With r2SCANh, we obtain for BiTaOF$_6$ [Aem2, orthorhombic] a magnetic moment of 0.00 μB per atom.

Calculations on Sc2VMoC4 [R-3m] with r²SCAN yield a magnetic moment of 0.00 μB per atom.